DFT results

the zinc tungsten oxide ZnWO₄ (space group P2/c) was studied in phonons at Γ and the response to a field (r2SCAN), where its static permittivity, as AMSET was given it equals 17.8 and its polar phonon's effective energy equals 62 meV.